Computed values

VSi2 (space group P6222) (C40 structure, in shear on (11-21) along [-12-1-3], other stresses relaxed) was studied in PBEsol, where its τ_true at shear strain γ = 21% equals 22.5 GPa, its τ_true at shear strain γ = 24.5% equals 22.1 GPa and its τ_true at shear strain γ = 28% equals 20.0 GPa.

the reaction CHCCHCCHO* → CHCCHCCH* + O* on Rh(100) was studied in harmonic transition-state theory on RPBE//rev-vdW-DF2, where its log10 of the forward rate constant in s⁻¹ at 200 °C equals 1.7, its log10 of the forward rate constant in s⁻¹ at 300 °C equals 3.7, its log10 of the forward rate constant in s⁻¹ at 400 °C equals 5.1 and its log10 of the site-normalized backward rate constant in s⁻¹ at unit coverages, 300 °C equals 4.8.

Si at the Σ11 (332)[1-10] symmetric tilt grain boundary in fcc Al (one solute atom per 1.12 nm²) was studied in r²SCAN (remark: only its sign was checked against measurements), where its Rice-Wang change in work of separation per solute atom, solute left in its as-cleaved position (negative if embrittling) equals 0.06 eV and its change in work of separation per area, solute retained at the site exposed by cleavage equals 0.01 J/m^2.

Within PBEsol ΔSCF on r²SCAN+rVV10 geometries, a C atom (bonded to 2 H and 2 C; C-C 1.52 to 1.53 Å) of intact adsorbed BuPO3H2 on amorphous SiO2 with 4.1 F per nm² (coverage 0.69 per nm²) (remark: its lab check passed, but had no case like this; one small patch, and a learned potential made the glass; the surface is metastable, as it has a lower form) is found to have a C 1s BE (vs. E_vac of the adsorbate-free surface, one-point calibration to experiment) of 291.24 eV.

Within RPBE//rev-vdW-DF2, the reaction CHC* → C2* + H* on Ir(100) (remark: not checked against measurements) is found to have a reaction energy with each species adsorbed separately of 0.80 eV.

The Fe-In pair (Fe_Ga–In_Ga) in GaN (charge 0, spin 5/2, about Cs symmetry, nucleus: In with 4 N at 2.10 to 2.11 Å, part of the defect, 3.21 Å from the atom with the most spin) was studied in PBEsol on HSE06 geometries (remark: the isotropic part lacks core polarization), where its Fermi contact hyperfine parameter a of ¹¹⁵In equals 13.8 MHz and its anisotropic ¹¹⁵In hyperfine interaction constant b (A∥ = a + 2b) equals 2.11 MHz.

Within r²SCAN, an O atom (bonded to 2 Ga and 1 Zn; 3.01 Å from the defect) at an O vacancy holding two H (charge +2; as one H on metal and a hydroxyl; the missing O was bonded to 1 In, 1 Ga and 1 Zn; nearest metals Zn at 1.9 Å, Ga at 2.1 Å, In at 2.9 Å, Ga at 3.3 Å and Ga at 3.3 Å) in a-InGaZnO (In:Ga:Zn = 1:2:1) (remark: such values missed their lab check; a learned potential made the glass) is found to have a ¹⁷O C_Q of 5.09 MHz and an EFG asymmetry parameter η of 0.38.

The reaction O-H* + ZnCl2 → O-ZnCl* + HCl (first ligand exchange) on hydroxylated monoclinic HfO2(-111), with 2.3 terminal OH and 2.3 bridging OH per nm² (1.31 nm² cell) was studied in RPBE//r²SCAN+rVV10 (remark: r2SCAN+rVV10 missed its lab check on barriers), where its activation energy from the adsorbed state equals 2.11 eV, its energy of the transition state with respect to the infinitely separated reactants equals 1.25 eV and its reverse activation energy relative to the adsorbed products equals 0.09 eV.

Within r²SCAN, Si on Y's site next to a vacancy of O in cubic Y2O3 (space group Ia-3) (charge +1, on the Y site with 6 O at 2.25 to 2.33 Å, atom: Si with 3 O at 1.73 to 1.74 Å, part of the defect) is found to have a Si Bader charge q (ground state) of 1.79 e.

Within r²SCAN+rVV10, the etch step ClF3(g) → ClF (near the surface, with no covalent bond to it) + 2 F (each on 1 Ti), with the surface's O-O formed, and Ti-O parted (ClF3 breaking its Cl-F bond) on clean anatase TiO2 (001) slab (cell area 1.28 nm²) (remark: not checked against measurements; other bonds change too; the surface is metastable, as it has a lower form) is found to have a reaction energy referenced to the separated reactants of -3.23 eV.

Within PW6B95-D3(BJ)//ωB97X-D3(BJ), the protolytic elimination of HCl from TiCl4 + PH3 to form Ti(PH2)Cl3 in the gas phase (remark: the same calculation in ωB97M-V missed its lab check on activation energies) is found to have a ΔH‡ (298 K, singlet path, vs. separated reactants) of 146.2 kJ/mol.

The P-Si pair (P_Si–Si_Hf) in hafnon (HfSiO4) (charge +1, atom: O with 1 P at 1.51 Å and 1 Hf at 2.10 Å, 1.5 Å from the defect) was studied in PBEsol ΔSCF on r²SCAN geometries (remark: such values missed their lab check), where its ΔEB(O 1s) relative to the perfect crystal equals 0.61 eV.

Within rev-vdW-DF2 on r²SCAN+rVV10 geometries, the reaction Ga-O + H2S → Ga-SH + H-O of one molecule with one Ga-O bond in Ga2O3 glass (attack on Ga bonded to 6 O, cleaving one typical 2.01 Å bond to O that links 3 Ga, at 107° and 131° to that bond) (remark: not checked against measurements; a learned potential made the glass; other bonds change too; the search is unsure in glasses with a metal) is found to have an energy of the unreacted molecule adjacent to the bond vs. the isolated molecule and guest-free glass of 2.51 eV.

Within RPBE on r²SCAN geometries, Ca on Ta's site in TaC (space group Fm-3m) (remark: not checked against measurements) is found to have a heat of solution of calcium (references: bulk Ca and bulk Ta) of 1.87 eV.

Within LAK on r²SCAN geometries, an O atom (neighbours Ga at 1.83 Å (which has 5 O), Zn at 1.92 Å (4 O), Zn at 1.93 Å (3 O); 2.93 Å from the defect) at an O vacancy (charge 0; the missing O was bonded to 1 Ga and 3 Zn; nearest metals Zn at 1.4 Å, Zn at 1.8 Å, Zn at 1.8 Å, Ga at 3.2 Å and Zn at 3.2 Å) in amorphous Ga-Zn mixed oxide with a molar Ga-to-Zn ratio of 1:2 (remark: such values missed their lab check; a learned potential made the glass; includes a lasting rearrangement of the glass) is found to have a ¹⁷O C_Q of 3.25 MHz and an EFG asymmetry parameter η of 0.24.

The etch reaction 1/2 Al2O3(s) + 3 CH3SH(g) → Al(SCH3)3(g) + 1.5 H2O(g) of solid Al2O3 (space group R-3c) was studied in ωB97M-V//r²SCAN+rVV10 (remark: only r2SCAN+rVV10 has a lab check's verdict), where its ΔE_overall per atom removed equals 3.27 eV.